Calculated properties

r2SCAN predicts that one phosphorus atom captured by a single vacancy in Al in Fm-3m (P next to 12 Al) has a QTAIM atomic charge q(P) of -1.78 e and a phosphorus atomic volume V from Bader partitioning of 23.4 Å^3.